Calculated properties

Crystal & Case & Method & Remark & Result \\
\hline
amorphous oxide of Ga and Zn in the atomic ratio 1:2 & O atom (bonded to 4 Zn; 3.01 Å from the defect) at an O vacancy with one H 3.9 Å away (charge -1; as H on metal; the missing O was bonded to 4 Zn; the metals nearest to the vacant site are Zn at 1.6 Å, Zn at 1.8 Å, Zn at 1.9 Å, Zn at 2.1 Å and Zn at 2.9 Å) & HSE06 on r²SCAN geometries & such values missed their lab check; a learned potential made the glass; it may ionize in a larger cell; metals trap two of the electrons, and in HSE06 such forms are almost never as stable as charge +1 & ¹⁷O quadrupole coupling constant (C_Q) -2.57 MHz \\
α-cristobalite SiO2(101) surface with 4.9 single silanol groups per nm² & Y atom (bonded to 15 C, and to O of the surface) of intact adsorbed Y(EtCp)3, surface coverage 0.61 nm⁻² & HSE06 ΔSCF on r²SCAN+rVV10 geometries & not checked against measurements; less sure for a transition metal in a compound & core-level Y 3d5/2 binding-energy shift (relative to Y bonded to 15 C in gaseous Y(EtCp)3) -0.23 eV \\
perovskite SrZrO3 supercell of 8 formula units with 1 Sr replaced by La and another 1 by Li & most stable configuration found, stress-free, Pm symmetry, pseudocubic setting (a ≤ b ≤ c) & LDA & not checked against measurements; the cell is polar, so this may be a frozen ferroelectric's response; includes local shifts around the defects & polarization estimated from nominal ionic charges 13.4 μC/cm² \\
V_O with added H near the a-La2O3/a-SiO2 interface & 2.4 Å from interface 1 on the amorphous La2O3 side & HISS & one site in one model; a broken-symmetry spin state; includes a wider rearrangement of the stack; not checked against measurements & dissociation energy for release of a free H atom, EF = E_CBM of a-La2O3 3.25 eV \\